Computed values

Q: What does TPSS give for beta-moly disilicide [P6222] (-1.5% uniaxial strain along [11-20])?
A: The median energy of the optical transitions is 3.112 eV, the energy relative to the unstrained cell is 3.965 meV/atom and the uniaxial stress, positive in tension is -6.387 GPa.

Task: estimate the MS1 result for PbN3Cl [P21/m].
Answer: median energy of the optical transitions 5.571 eV